Computed values

3C-SiC in F-43m, cubic, C_Si–P_Si center, 3C polytype, charge +1, Cs symmetry, local vibrational mode: the 5th highest of 6, mostly of atoms other than the defect's C and P, in a phonon gap; r2SCAN (remark: its lab check passed, but had no case like this); isotope shift of the harmonic wavenumber (¹³C in place of ¹²C at the defect's C) -2.2 cm-1; isotope shift of the harmonic wavenumber (¹³C in place of ¹²C at a C 1.67 Å from the defect's C) -9.4 cm-1
wurtzite GaN in P63mc, Zn on Ga's site next to interstitial F, charge 0, C1 symmetry, local vibrational mode: the highest of 2, mainly a stretch of N-F; r2SCAN (remark: the structure may be metastable in r2SCAN; may lie within the host's longitudinal optical band); isotope shift of the harmonic wavenumber (¹⁵N in place of ¹⁴N at an N 1.52 Å from the defect's F) -7.0 cm-1